{"formula": "cubic NiCuSb", "sg": "F4̄3m, cubic", "xc": "MACE-MPA-0 (machine-learned potential)", "longitudinal wave velocity of the polycrystalline aggregate [km s⁻¹]": 4.013, "transverse acoustic velocity v_T in polycrystalline form [km s⁻¹]": 1.847, "elastic-constant Debye temperature T_D [K]": 243.0}